First-principles data

rev-vdW-DF2 predicts that the reaction TiCpCl3* → TiCl3* + (Cp)* on Al-terminated Al3Ti(110) precovered with 17.1 Al per nm² (1.4 nm² cell) (remark: the barrier may be too high, as the path starts above the reactants' lowest state; DFT didn't follow the whole path) has a Ti-C distance in the transition state (breaking bond) of 2.18 Å, a magnitude of the transition state's imaginary frequency (rigid slab) of 41 cm-1, a net Bader charge on the adsorbate in the transition state of -0.75 e and a zero-point correction to the forward barrier of -0.08 eV.
rev-vdW-DF2 gives the reaction Ti(CH2)(CH3)Cp2* → Ti(CH3)Cp2* + CH2* on N/Ti-terminated TiN(100) (remark: the barrier may be too low, as DFT didn't follow the whole path) a Ti-C distance in the transition state (breaking bond) of 3.69 Å, a magnitude of the transition state's imaginary frequency (rigid slab) of 43 cm-1, a net Bader charge on the adsorbate in the transition state of -0.79 e and a zero-point correction to the forward barrier of -0.08 eV.